Simulation summary

Compound, Space group, System, Theory, Remark, DOS within ~0.4 eV of EF [states/eV per atom]
Ru2Al11Pb, P1, middle pair, r2SCAN+SOC, "doubtful: the average over energy may be far from the value at the Fermi level itself, and can even change the other way", 0.270
SnSi2As4, P-42m, "neutral vacant arsenic site, 28-atom cell", PBEsol, -, 0.230
Sc3In7, P-1, "Hf substituting for Sc (next to 10 In and 2 Sc), 1 in 9", PBEsol, -, 0.505
ordered Y2CoIn1.5Ga0.5, Cm, -, PBEsol, -, 0.729
Zr2Ta2MoC5, Imm2, -, PBEsol, doubtful: it relaxed to a cell whose proportions differ from the given one's by over 8%, 0.344
Ag3Cu2NiSn2, P-4m2, -, BEEF-vdW, -, 0.345
ordered Pt3Ge1.5Si0.5, C2/m, "neutral germanium-on-platinum antisite defect (next to 3 Ge, 5 Pt and 2 Si), 30-atom cell", PBEsol, -, 0.340
A15 Mo3Al, -, "bismuth atom occupying an aluminum lattice site, 1 in 8", r²SCAN, -, 0.465
Sr5Zn6, Cmmm, "neutral Zn vacancy (site 2 of 3), 33-atom cell", r²SCAN, -, 0.809
MgNi2Al, Fm-3m, "neutral aluminum-on-magnesium antisite defect, 32-atom cell", HISS, -, 0.367
ordered In0.5Al0.5S, C2/m, -, PBEsol, -, 0.074
LaPt3Al2, Cmcm, -, r²SCAN, -, 0.434
Sr2CuNi3Sb4, C222, "cobalt atom occupying a nickel lattice site (5-fold site), 1 in 9", LDA, -, 0.515
MgRh3B, Amm2, "neutral Mg vacancy, 30-atom cell", WC, -, 0.709
Ti4Cu3O12, Im-3, -, r2SCAN+SOC, -, 0.300
SrPt4ZnSb, P-1, "neutral vacant platinum site (site 2 of 4), 42-atom cell", r²SCAN, -, 0.338